First-principles data

| formula | symmetry | case | method | remark | result |
|---|---|---|---|---|---|
| pyrite-type CdS$_{2}$ | - | fluorine atom occupying a sulfur lattice site, Δμ at the growth limit of lowest defect ΔH$_{f}$ | r2SCAN with HSE06 band edges | - | defect formation energy at the valence band maximum (q = -1) 1.44 eV |
| tetragonal Sr$_{3}$Te$_{2}$S | I4/mmm | iodine atom occupying a tellurium lattice site, Δμ at the growth limit of lowest defect ΔH$_{f}$ | r2SCAN+rVV10 with HSE06 band edges | further charges may be stable | defect formation energy at the valence band maximum (q = +1) -2.44 eV; defect formation energy at the valence band maximum (q = 0) 0.03 eV |